Calculated properties

When (H3O)C2O2Cl2F·5H2O (space group P-1) is calculated with r2SCAN+rVV10, the 2p orbital population per C atom (occupied states) is 1.9, the mean energy of the filled carbon 2p states measured from the valence band edge is -5.97 eV, the 1s orbital population per H atom (occupied states) is 0.4, the mean energy of the filled hydrogen 1s states measured from the valence band edge is -6.55 eV, the 2p orbital population per O atom (occupied states) is 4.9 and the mean energy of the filled oxygen 2p states measured from the valence band edge is -3.22 eV.